Relaxed structures from a DFT study of a Si vacancy near the interface of pseudomorphic Si0.5Ge0.5 on Si(001)

They can include metastable forms and reference structures, such as a clean host or a free molecule. Learned potentials proposed many of the starting structures, and made any amorphous part.

A periodic cell (Ge60Si179, charge -3, net moment 1 μB), relaxed in r2SCAN:
239
Lattice="12.174 0 0 0 12.174 0 0 0 33.1968" pbc="T T T"
Si 6.665 4.3 0.65
Ge 7.902 0.622 0.678
Si 11.58 1.845 0.664
Si 3.04 3.055 0.708
Ge 10.332 5.503 0.651
Ge 1.82 6.7 0.7
Si 5.45 7.998 0.666
Ge 9.108 9.19 0.689
Ge 0.62 10.336 0.687
Si 4.262 11.599 0.711
Ge 6.061 6.138 2.036
Ge 0.019 0.045 2.102
Si 3.646 1.236 2.096
Ge 7.24 2.481 2.092
Ge 10.985 3.656 2.087
Si 2.402 4.841 2.098
Ge 9.775 7.343 2.121
Si 1.219 8.522 2.118
Si 4.887 9.789 2.086
Si 8.474 10.986 2.118
Si 1.861 0.634 3.505
Si 5.44 1.81 3.506
Ge 9.118 3.061 3.512
Si 0.618 4.275 3.511
Ge 4.221 5.493 3.49
Ge 7.888 6.748 3.517
Si 11.629 7.896 3.513
Ge 3.053 9.167 3.503
Si 6.678 10.38 3.504
Ge 10.315 11.573 3.501
Si 6.076 0.014 4.894
Ge 1.216 2.442 4.937
Ge 4.856 3.633 4.937
Si 0.018 6.078 4.883
Si 3.642 7.319 4.897
Si 7.281 8.578 4.893
Ge 10.989 9.715 4.904
Si 2.464 11.02 4.9
Ge 9.719 1.227 4.986
Ge 8.488 4.888 4.959
Si 7.848 0.621 6.327
Ge 10.39 5.484 6.346
Ge 1.841 6.665 6.31
Ge 5.472 7.909 6.29
Ge 9.12 9.095 6.324
Ge 0.645 10.425 6.333
Si 4.267 11.604 6.277
Si 11.572 1.821 6.375
Si 3.032 3.061 6.363
Si 6.682 4.225 6.354
Ge 3.654 1.218 7.747
Si 7.261 2.416 7.718
Si 10.988 3.629 7.728
Ge 1.203 8.525 7.741
Ge 4.853 9.782 7.704
Ge 8.55 10.991 7.727
Si 0.006 0.041 7.788
Si 2.461 4.852 7.75
Ge 6.082 6.054 7.758
Si 9.719 7.282 7.762
Si 5.486 1.859 9.15
Ge 9.129 3.009 9.083
Si 7.926 6.685 9.131
Si 10.385 11.541 9.149
Si 1.82 0.613 9.169
Ge 0.629 4.233 9.163
Si 4.246 5.437 9.157
Ge 11.53 7.895 9.19
Ge 3.038 9.146 9.186
Ge 6.704 10.361 9.158
Si 4.838 3.632 10.544
Ge 8.522 4.859 10.53
Si 2.405 10.988 10.549
Ge 6.11 0.055 10.584
Ge 9.74 1.174 10.56
Si 1.267 2.407 10.581
Si 0.04 6.067 10.576
Ge 3.665 7.253 10.593
Ge 7.319 8.486 10.577
Si 10.919 9.743 10.566
Si 7.941 0.601 12.021
Ge 11.609 1.788 11.985
Si 3.058 3.031 11.97
Ge 6.675 4.202 11.967
Ge 10.382 5.469 11.965
Si 1.83 6.619 11.984
Si 5.499 7.864 11.984
Si 9.133 9.161 11.977
Ge 0.592 10.342 11.956
Ge 4.221 11.587 11.965
Si 3.655 1.241 13.37
Si 7.341 2.402 13.392
Ge 10.972 3.629 13.437
Si 2.446 4.825 13.383
Ge 6.069 6.053 13.43
Ge 9.7 7.314 13.389
Ge 1.222 8.457 13.368
Ge 4.896 9.707 13.354
Si 8.566 10.959 13.372
Si 12.164 12.133 13.405
Ge 1.836 0.594 14.762
Ge 5.493 1.802 14.795
Si 9.108 3.031 14.8
Si 0.659 4.24 14.793
Si 4.23 5.413 14.816
Si 7.918 6.627 14.82
Ge 11.549 7.903 14.841
Ge 3.077 9.052 14.811
Ge 6.744 10.351 14.79
Si 10.364 11.528 14.777
Ge 9.733 1.187 16.186
Ge 1.25 2.435 16.236
Si 4.886 3.632 16.213
Si 8.521 4.819 16.205
Ge 0.011 6.014 16.242
Si 3.667 7.215 16.207
Ge 7.326 8.463 16.215
Si 10.948 9.752 16.213
Ge 2.455 10.928 16.217
Si 6.1 12.151 16.22
Si 7.904 0.561 17.604
Si 11.567 1.803 17.599
Si 3.123 3.002 17.632
Si 6.711 4.204 17.593
Si 10.319 5.383 17.623
Si 1.867 6.657 17.604
Si 5.463 7.851 17.586
Si 9.161 9.106 17.605
Si 0.595 10.325 17.586
Si 4.301 11.54 17.598
Si 6.1 6.036 18.945
Si 9.749 7.25 18.945
Si 1.224 8.491 18.934
Si 4.878 9.696 18.932
Si 0.008 12.155 18.939
Si 3.739 1.168 19.013
Si 7.322 2.375 18.995
Si 10.919 3.559 19.023
Si 2.466 4.83 18.966
Si 8.527 10.919 18.971
Si 1.842 0.591 20.29
Si 0.614 4.232 20.3
Si 4.296 5.421 20.333
Si 7.923 6.628 20.312
Si 11.577 7.879 20.294
Si 3.046 9.11 20.295
Si 6.683 10.297 20.313
Si 10.369 11.558 20.312
Si 5.584 1.69 20.439
Si 9.123 2.871 20.445
Si 7.337 8.479 21.644
Si 10.934 9.707 21.631
Si 1.233 2.42 21.654
Si 4.928 3.585 21.691
Si 8.527 4.794 21.679
Si 0.002 6.066 21.654
Si 3.673 7.28 21.656
Si 2.427 10.942 21.652
Si 9.659 0.99 21.888
Si 6.287 12.027 21.872
Si 11.563 1.84 22.992
Si 3.061 3.026 23.013
Si 10.32 5.548 23.014
Si 1.827 6.7 23.004
Si 5.504 7.883 23.008
Si 9.03 9.417 22.988
Si 0.576 10.371 22.992
Si 4.27 11.533 22.983
Si 6.761 4.097 23.079
Si 8.221 11.867 23.68
Si 6.115 6.021 24.349
Si 9.678 7.472 24.287
Si 1.197 8.546 24.345
Si 12.165 0.04 24.374
Si 3.683 1.2 24.362
Si 7.41 2.149 24.373
Si 10.932 3.687 24.354
Si 2.438 4.87 24.357
Si 4.871 9.732 24.366
Si 6.771 10.576 25.477
Si 10.149 11.714 25.486
Si 1.833 0.635 25.704
Si 5.5 1.859 25.72
Si 9.101 3.084 25.72
Si 0.589 4.298 25.704
Si 4.262 5.498 25.71
Si 7.908 6.775 25.682
Si 11.511 7.986 25.679
Si 3.026 9.152 25.7
Si 7.299 8.693 26.918
Si 10.853 9.884 26.927
Si 6.058 0.013 27.047
Si 8.516 4.939 27.046
Si 12.147 6.15 27.041
Si 9.751 1.261 27.052
Si 1.212 2.47 27.062
Si 4.863 3.678 27.066
Si 3.641 7.336 27.053
Si 2.422 10.985 27.06
Si 5.499 8.001 28.34
Si 0.536 10.411 28.345
Si 7.898 0.649 28.39
Si 11.56 1.864 28.425
Si 3.035 3.085 28.423
Si 6.694 4.309 28.41
Si 10.336 5.526 28.417
Si 1.806 6.743 28.408
Si 9.102 9.202 28.355
Si 4.245 11.597 28.422
Si 6.079 6.16 29.732
Si 9.712 7.372 29.741
Si 1.175 8.591 29.735
Si 0 0.038 29.774
Si 3.637 1.251 29.78
Si 7.294 2.467 29.768
Si 10.953 3.695 29.778
Si 2.421 4.918 29.775
Si 4.856 9.767 29.76
Si 8.505 11.005 29.76
Si 5.462 1.867 31.138
Si 9.122 3.073 31.131
Si 0.608 4.293 31.142
Si 4.258 5.536 31.123
Si 7.892 6.745 31.117
Si 11.541 7.963 31.109
Si 3.02 9.171 31.112
Si 6.676 10.385 31.123
Si 10.341 11.606 31.122
Si 1.824 0.635 31.152
Si 6.049 0.025 32.491
Si 9.758 1.254 32.496
Si 1.224 2.466 32.514
Si 4.84 3.693 32.501
Si 8.475 4.897 32.471
Si 12.164 6.134 32.461
Si 3.647 7.358 32.489
Si 7.269 8.56 32.489
Si 10.945 9.782 32.476
Si 2.465 10.987 32.507

A periodic cell (Ge60Si179, charge -3, net moment 1 μB), relaxed in r2SCAN:
239
Lattice="12.174 0 0 0 12.174 0 0 0 33.1968" pbc="T T T"
Ge 7.908 0.596 0.686
Si 11.588 1.822 0.673
Si 3.04 3.024 0.73
Si 6.67 4.266 0.67
Ge 10.346 5.474 0.665
Ge 1.834 6.672 0.716
Si 5.464 7.965 0.686
Ge 9.115 9.164 0.697
Ge 0.628 10.311 0.695
Si 4.266 11.575 0.722
Ge 0.025 0.022 2.107
Si 3.649 1.209 2.112
Ge 7.246 2.452 2.106
Ge 10.993 3.63 2.1
Si 2.412 4.817 2.113
Ge 6.073 6.11 2.052
Ge 9.785 7.32 2.127
Si 1.227 8.5 2.125
Si 4.891 9.765 2.094
Si 8.479 10.963 2.123
Si 1.861 0.616 3.515
Si 5.442 1.792 3.516
Ge 9.122 3.045 3.52
Si 0.623 4.26 3.521
Ge 4.228 5.477 3.5
Ge 7.898 6.731 3.525
Si 11.634 7.883 3.519
Ge 3.056 9.152 3.51
Si 6.681 10.365 3.508
Ge 10.318 11.559 3.504
Si 6.079 -0.001 4.899
Ge 1.219 2.429 4.942
Ge 4.861 3.619 4.943
Si 0.02 6.066 4.887
Si 3.645 7.307 4.9
Si 7.284 8.566 4.895
Ge 10.991 9.704 4.906
Si 2.465 11.005 4.905
Ge 9.722 1.213 4.989
Ge 8.493 4.875 4.966
Si 7.848 0.617 6.328
Ge 10.391 5.481 6.349
Ge 1.841 6.662 6.311
Ge 5.472 7.906 6.289
Ge 9.12 9.093 6.324
Ge 0.644 10.422 6.334
Si 4.266 11.6 6.278
Si 11.572 1.818 6.376
Si 3.033 3.058 6.364
Si 6.684 4.221 6.356
Ge 3.655 1.218 7.745
Si 7.261 2.415 7.717
Si 10.987 3.628 7.727
Si 2.46 4.851 7.749
Ge 1.201 8.525 7.739
Ge 4.852 9.78 7.702
Ge 8.549 10.991 7.725
Si 0.006 0.041 7.786
Ge 6.08 6.053 7.754
Si 9.716 7.282 7.76
Si 5.483 1.866 9.147
Ge 9.126 3.017 9.08
Si 7.92 6.695 9.125
Si 10.381 11.551 9.143
Si 1.818 0.624 9.163
Ge 0.626 4.241 9.159
Si 4.243 5.444 9.152
Ge 11.524 7.905 9.184
Ge 3.034 9.155 9.18
Ge 6.699 10.37 9.154
Si 4.834 3.642 10.538
Ge 8.513 4.872 10.521
Si 2.403 11.001 10.538
Ge 6.106 0.065 10.58
Ge 9.736 1.184 10.555
Si 1.263 2.418 10.573
Si 0.033 6.079 10.565
Ge 3.66 7.265 10.582
Ge 7.314 8.498 10.569
Si 10.915 9.756 10.557
Ge 10.37 5.494 11.95
Ge 0.587 10.368 11.94
Si 7.934 0.621 12.015
Ge 11.603 1.809 11.975
Si 3.051 3.05 11.96
Ge 6.667 4.221 11.96
Si 1.822 6.639 11.969
Si 5.491 7.885 11.972
Si 9.126 9.185 11.964
Ge 4.214 11.604 11.957
Ge 1.22 8.486 13.344
Ge 4.888 9.727 13.345
Si 3.647 1.261 13.358
Si 7.332 2.424 13.384
Ge 10.956 3.656 13.416
Si 2.434 4.849 13.367
Ge 6.058 6.078 13.416
Ge 9.693 7.343 13.371
Si 8.559 10.982 13.363
Si 12.158 12.156 13.392
Ge 1.827 0.621 14.749
Ge 5.479 1.833 14.783
Si 9.1 3.064 14.786
Si 0.637 4.278 14.765
Si 4.213 5.449 14.798
Si 7.908 6.665 14.796
Ge 11.545 7.949 14.811
Ge 3.064 9.076 14.799
Ge 6.734 10.38 14.777
Si 10.357 11.56 14.763
Si 6.084 0.006 16.204
Ge 9.727 1.22 16.17
Ge 1.222 2.473 16.2
Si 4.864 3.671 16.188
Si 8.515 4.865 16.175
Ge 0.011 6.069 16.204
Si 3.653 7.245 16.202
Ge 7.314 8.493 16.202
Si 10.943 9.787 16.197
Ge 2.442 10.952 16.204
Si 6.691 4.27 17.548
Si 7.891 0.602 17.577
Si 11.56 1.835 17.585
Si 3.078 3.058 17.589
Si 10.321 5.458 17.571
Si 1.849 6.695 17.599
Si 5.45 7.89 17.576
Si 9.154 9.142 17.582
Si 0.585 10.354 17.578
Si 4.285 11.572 17.583
Si 0.002 0.008 18.935
Si 3.67 1.222 18.945
Si 7.3 2.445 18.924
Si 10.939 3.649 18.948
Si 6.092 6.081 18.939
Si 9.744 7.298 18.931
Si 1.207 8.525 18.938
Si 4.862 9.73 18.928
Si 8.516 10.957 18.94
Si 2.446 4.868 18.963
Si 1.834 0.609 20.299
Si 5.497 1.815 20.308
Si 9.121 3.03 20.309
Si 0.6 4.259 20.307
Si 4.276 5.479 20.32
Si 7.913 6.709 20.3
Si 11.557 7.921 20.303
Si 3.034 9.141 20.3
Si 6.683 10.333 20.289
Si 10.354 11.574 20.29
Si 9.686 1.186 21.673
Si 1.199 2.423 21.668
Si 4.884 3.641 21.669
Si 8.52 4.872 21.655
Si 12.166 6.096 21.662
Si 3.67 7.322 21.668
Si 7.353 8.548 21.67
Si 10.903 9.738 21.664
Si 2.435 10.961 21.678
Si 6.143 12.168 21.67
Si 11.527 1.811 23.013
Si 3.041 3.031 23.012
Si 6.725 4.196 23.034
Si 10.321 5.545 23.028
Si 1.829 6.711 23.012
Si 5.514 7.932 23.016
Si 0.57 10.368 23.007
Si 4.298 11.55 23.01
Si 8.013 0.299 23.09
Si 9.034 9.431 23.078
Si 7.347 2.277 24.315
Si 9.698 7.46 24.313
Si 3.635 1.192 24.368
Si 10.928 3.67 24.355
Si 2.434 4.871 24.362
Si 6.114 6.071 24.356
Si 1.231 8.552 24.366
Si 5.024 9.783 24.41
Si 12.017 12.133 24.409
Si 6.995 10.449 25.643
Si 10.04 11.471 25.638
Si 1.759 0.587 25.689
Si 5.495 1.79 25.708
Si 9.113 3.007 25.713
Si 0.593 4.267 25.711
Si 4.274 5.477 25.712
Si 7.932 6.733 25.712
Si 11.547 7.954 25.71
Si 3.108 9.159 25.688
Si 8.521 4.868 27.046
Si 9.735 1.166 27.056
Si 1.206 2.429 27.061
Si 4.882 3.633 27.055
Si 12.16 6.109 27.057
Si 3.66 7.316 27.058
Si 7.305 8.574 27.051
Si 10.92 9.791 27.054
Si 2.433 10.96 27.06
Si 6.112 12.126 27.054
Si 7.902 0.62 28.434
Si 11.552 1.817 28.418
Si 3.046 3.04 28.414
Si 6.7 4.261 28.424
Si 10.342 5.474 28.422
Si 1.824 6.708 28.415
Si 5.491 7.918 28.411
Si 9.13 9.122 28.436
Si 0.598 10.351 28.409
Si 4.267 11.571 28.413
Si 0.014 0.003 29.783
Si 3.65 1.216 29.783
Si 7.299 2.435 29.798
Si 10.96 3.647 29.784
Si 2.439 4.875 29.774
Si 6.078 6.087 29.78
Si 9.729 7.297 29.791
Si 1.215 8.536 29.781
Si 4.864 9.737 29.77
Si 8.517 10.961 29.787
Si 9.132 3.041 31.149
Si 0.62 4.256 31.141
Si 11.563 7.914 31.136
Si 3.049 9.132 31.145
Si 6.682 10.351 31.139
Si 10.356 11.572 31.136
Si 1.835 0.61 31.159
Si 5.463 1.833 31.157
Si 4.258 5.479 31.156
Si 7.897 6.692 31.15
Si 9.768 1.221 32.509
Si 1.234 2.437 32.523
Si 4.841 3.648 32.531
Si 8.485 4.855 32.501
Si 0.011 6.09 32.479
Si 3.668 7.317 32.513
Si 7.275 8.524 32.503
Si 10.957 9.745 32.486
Si 2.473 10.959 32.517
Si 6.054 12.166 32.505

A periodic cell (Ge60Si179, charge -3, net moment 1 μB), relaxed in r2SCAN:
239
Lattice="12.174 0 0 0 12.174 0 0 0 33.1968" pbc="T T T"
Ge 7.911 0.595 0.678
Si 11.594 1.816 0.658
Si 3.045 3.02 0.717
Si 6.674 4.267 0.655
Ge 10.344 5.472 0.651
Ge 1.832 6.676 0.704
Si 5.461 7.97 0.672
Ge 9.116 9.165 0.689
Ge 0.628 10.313 0.685
Si 4.267 11.573 0.713
Ge 6.071 6.111 2.038
Ge 0.027 0.022 2.102
Si 3.652 1.207 2.104
Ge 7.25 2.453 2.096
Ge 10.998 3.628 2.085
Si 2.413 4.817 2.098
Ge 9.784 7.318 2.118
Si 1.226 8.501 2.118
Si 4.892 9.765 2.088
Si 8.48 10.962 2.118
Si 1.863 0.616 3.51
Si 5.445 1.793 3.51
Ge 9.127 3.044 3.511
Si 0.625 4.261 3.511
Ge 4.228 5.476 3.49
Ge 7.896 6.731 3.517
Si 11.633 7.882 3.511
Ge 3.056 9.152 3.504
Si 6.681 10.365 3.504
Ge 10.319 11.559 3.5
Si 6.08 0 4.896
Ge 1.22 2.43 4.938
Ge 4.861 3.62 4.938
Si 0.021 6.066 4.881
Si 3.645 7.306 4.895
Si 7.284 8.564 4.891
Ge 10.991 9.703 4.902
Si 2.466 11.006 4.902
Ge 9.723 1.214 4.986
Ge 8.494 4.874 4.959
Si 7.849 0.618 6.326
Ge 10.391 5.481 6.346
Ge 1.841 6.661 6.309
Ge 5.472 7.905 6.287
Ge 9.119 9.092 6.322
Ge 0.644 10.421 6.333
Si 4.267 11.6 6.277
Si 11.573 1.819 6.375
Si 3.034 3.059 6.362
Si 6.684 4.221 6.352
Ge 3.655 1.219 7.745
Si 7.261 2.416 7.718
Si 10.987 3.629 7.728
Si 2.461 4.851 7.749
Ge 1.201 8.524 7.739
Ge 4.852 9.78 7.702
Ge 8.549 10.991 7.726
Si 0.007 0.042 7.786
Ge 6.08 6.053 7.755
Si 9.716 7.281 7.76
Si 5.483 1.868 9.149
Ge 9.126 3.019 9.083
Si 7.919 6.695 9.129
Si 10.382 11.551 9.145
Si 1.818 0.625 9.166
Ge 0.626 4.242 9.162
Si 4.243 5.444 9.155
Ge 11.524 7.904 9.186
Ge 3.034 9.154 9.183
Ge 6.699 10.37 9.156
Si 4.833 3.642 10.544
Ge 8.512 4.872 10.528
Si 2.403 11.001 10.541
Ge 6.107 0.066 10.583
Ge 9.738 1.185 10.559
Si 1.264 2.42 10.58
Si 0.033 6.079 10.572
Ge 3.659 7.264 10.589
Ge 7.311 8.498 10.574
Si 10.915 9.756 10.561
Ge 0.587 10.367 11.945
Si 7.935 0.623 12.019
Ge 11.604 1.809 11.983
Si 3.052 3.052 11.971
Ge 6.665 4.224 11.97
Ge 10.37 5.493 11.959
Si 1.82 6.638 11.979
Si 5.488 7.886 11.981
Si 9.124 9.185 11.969
Ge 4.214 11.606 11.962
Si 3.647 1.26 13.368
Si 7.334 2.425 13.393
Ge 10.958 3.655 13.428
Si 2.433 4.849 13.382
Ge 6.053 6.08 13.429
Ge 9.69 7.343 13.379
Ge 1.218 8.488 13.354
Ge 4.885 9.729 13.354
Si 8.558 10.982 13.368
Si 12.159 12.154 13.4
Ge 1.828 0.616 14.761
Ge 5.482 1.832 14.792
Si 9.1 3.064 14.799
Si 0.638 4.272 14.785
Si 4.209 5.456 14.818
Si 7.905 6.666 14.809
Ge 11.541 7.95 14.82
Ge 3.061 9.082 14.812
Ge 6.733 10.381 14.785
Si 10.355 11.559 14.771
Si 6.086 0.005 16.216
Ge 9.724 1.216 16.182
Ge 1.223 2.46 16.22
Si 4.865 3.67 16.198
Si 8.514 4.866 16.19
Ge 0.007 6.071 16.214
Si 3.648 7.259 16.225
Ge 7.314 8.498 16.214
Si 10.938 9.789 16.209
Ge 2.441 10.953 16.229
Si 7.891 0.597 17.594
Si 11.553 1.825 17.605
Si 3.088 3.046 17.602
Si 6.691 4.265 17.564
Si 10.319 5.465 17.587
Si 1.834 6.71 17.615
Si 5.454 7.901 17.595
Si 9.151 9.149 17.599
Si 0.573 10.358 17.599
Si 4.293 11.569 17.603
Si 7.299 2.437 18.943
Si 2.444 4.869 18.949
Si 6.092 6.083 18.946
Si 9.742 7.309 18.949
Si 12.155 0 18.972
Si 3.691 1.215 18.973
Si 10.937 3.649 18.954
Si 1.18 8.535 18.97
Si 4.878 9.739 18.964
Si 8.515 10.958 18.969
Si 1.834 0.611 20.3
Si 9.122 3.028 20.32
Si 0.604 4.27 20.294
Si 4.268 5.468 20.307
Si 7.91 6.713 20.31
Si 3.03 9.141 20.302
Si 6.702 10.339 20.347
Si 10.33 11.571 20.35
Si 5.526 1.787 20.358
Si 11.521 7.954 20.358
Si 9.697 1.213 21.714
Si 1.222 2.445 21.651
Si 4.889 3.643 21.665
Si 8.519 4.873 21.651
Si 12.158 6.095 21.659
Si 3.643 7.3 21.65
Si 7.336 8.524 21.709
Si 2.432 10.962 21.674
Si 10.826 9.75 21.775
Si 6.211 12.162 21.772
Si 11.572 1.832 23
Si 3.052 3.04 23.01
Si 6.711 4.248 23.024
Si 10.334 5.493 23.019
Si 1.815 6.702 23.009
Si 5.466 7.909 23
Si 0.572 10.368 23.014
Si 4.292 11.551 23.013
Si 8.081 0.429 23.249
Si 8.953 9.303 23.247
Si 7.345 2.393 24.336
Si 9.701 7.344 24.337
Si 12.123 0.01 24.385
Si 3.667 1.208 24.362
Si 10.951 3.657 24.36
Si 2.435 4.871 24.361
Si 6.091 6.085 24.362
Si 1.2 8.536 24.361
Si 4.918 9.733 24.381
Si 6.935 10.309 25.476
Si 10.11 11.603 25.485
Si 1.817 0.613 25.697
Si 5.517 1.8 25.702
Si 9.129 3.046 25.727
Si 0.602 4.276 25.716
Si 4.267 5.467 25.716
Si 7.918 6.689 25.727
Si 11.527 7.942 25.706
Si 3.052 9.133 25.696
Si 6.169 12.073 26.943
Si 9.755 1.186 27.023
Si 7.291 8.552 27.016
Si 10.876 9.841 26.953
Si 1.22 2.44 27.065
Si 4.884 3.626 27.06
Si 8.522 4.866 27.077
Si 12.162 6.115 27.064
Si 3.648 7.304 27.062
Si 2.436 10.96 27.052
Si 7.914 0.596 28.377
Si 11.558 1.825 28.406
Si 3.053 3.042 28.421
Si 6.698 4.249 28.432
Si 10.347 5.484 28.431
Si 1.821 6.706 28.423
Si 5.489 7.911 28.399
Si 9.123 9.144 28.381
Si 0.562 10.363 28.358
Si 4.312 11.556 28.355
Si 3.674 1.195 29.75
Si 4.871 9.737 29.75
Si 0.011 0.002 29.763
Si 7.302 2.405 29.77
Si 10.963 3.648 29.779
Si 2.441 4.875 29.779
Si 6.079 6.085 29.774
Si 9.729 7.325 29.764
Si 1.199 8.554 29.752
Si 8.519 10.961 29.761
Si 1.848 0.598 31.129
Si 5.47 1.821 31.141
Si 9.13 3.03 31.13
Si 0.621 4.253 31.139
Si 7.902 6.702 31.131
Si 11.56 7.924 31.121
Si 3.042 9.142 31.117
Si 6.687 10.35 31.122
Si 10.354 11.572 31.119
Si 4.261 5.481 31.153
Si 9.77 1.218 32.498
Si 1.244 2.426 32.505
Si 4.847 3.642 32.516
Si 8.486 4.854 32.478
Si 0.008 6.095 32.465
Si 3.664 7.327 32.495
Si 7.277 8.527 32.491
Si 10.956 9.75 32.477
Si 2.475 10.958 32.504
Si 6.058 12.16 32.495
